According to MACE-MPA-0 (machine-learned potential), the rubidium silver iodide Rb$_2$AgI$_3$ (P$\bar{3}$m1) has an elastic tensor component C$_{11}$ of 13.02 GPa, an elastic tensor component C$_{12}$ of 21.18 GPa, an elastic tensor component C$_{13}$ of 12.58 GPa, an elastic tensor component C$_{33}$ of 26.93 GPa and an elastic tensor component C$_{44}$ of 7.00 GPa.
At the MACE-MPA-0 (machine-learned potential) level, CuGeAs (F$\bar{4}$3m) shows an elastic tensor component C$_{11}$ of 92.81 GPa, an elastic tensor component C$_{12}$ of 55.48 GPa and an elastic tensor component C$_{44}$ of -3.17 GPa.
According to SevenNet-0 (machine-learned potential), rhombohedral Ba$_2$BiTaO$_6$ (remark: doubtful: the cell is unstable against strain in DFT) has an elastic tensor component C$_{11}$ of 167.2 GPa, an elastic tensor component C$_{12}$ of 135.0 GPa, an elastic tensor component C$_{13}$ of 93.81 GPa, an elastic tensor component C$_{33}$ of 170.0 GPa and an elastic tensor component C$_{44}$ of 29.73 GPa.
According to CHGNet 0.3.0 (machine-learned potential), Ni (Im$\bar{3}$m) (remark: doubtful: the cell is unstable against strain in DFT) has an elastic tensor component C$_{11}$ of 143.1 GPa, an elastic tensor component C$_{12}$ of 213.4 GPa and an elastic tensor component C$_{44}$ of 114.5 GPa.
Experiment gives In (I4/mmm) a C11 of 45.2 GPa (tetragonal, single crystal), a C12 of 40 GPa (single crystal), a C13 of 41.5 GPa (body-centered tetragonal, single crystal, 298 K, adiabatic), a C33 of 44.4 GPa (single crystal, 293 K) and a C44 of 6.52 GPa (tetragonal, single crystal). At the DFT-r2SCAN level, In (I4/mmm) (remark: doubtful: the cell's symmetry or starting geometry may have kept it from a lower structure) shows an elastic tensor component C$_{11}$ of 65.27 GPa, an elastic tensor component C$_{12}$ of 57.17 GPa, an elastic tensor component C$_{13}$ of 47.68 GPa, an elastic tensor component C$_{33}$ of 47.71 GPa and an elastic tensor component C$_{44}$ of 8.41 GPa.
According to PET-OMat-S (machine-learned potential), the Au-Cu-Pd-Sn compound AuCuPdSn (P3m1) has an elastic tensor component C$_{11}$ of 85.13 GPa, an elastic tensor component C$_{12}$ of 99.31 GPa, an elastic tensor component C$_{13}$ of 75.08 GPa, an elastic tensor component C$_{33}$ of 158.3 GPa and an elastic tensor component C$_{44}$ of 23.07 GPa.
According to DFT-PBE, Sc$_2$BN$_3$ (P$\bar{3}$m1) (remark: doubtful: the cell is unstable against strain in DFT) has an elastic tensor component C$_{11}$ of 129.7 GPa, an elastic tensor component C$_{12}$ of 417.9 GPa, an elastic tensor component C$_{13}$ of 110.3 GPa, an elastic tensor component C$_{33}$ of 459.9 GPa and an elastic tensor component C$_{44}$ of -39.17 GPa.
At the SevenNet-0 (machine-learned potential) level, Sc$_3$C$_2$F (P$\bar{3}$m1) shows an elastic tensor component C$_{11}$ of 228.1 GPa, an elastic tensor component C$_{12}$ of 106.6 GPa, an elastic tensor component C$_{13}$ of 73.18 GPa, an elastic tensor component C$_{33}$ of 192.4 GPa and an elastic tensor component C$_{44}$ of -3.61 GPa.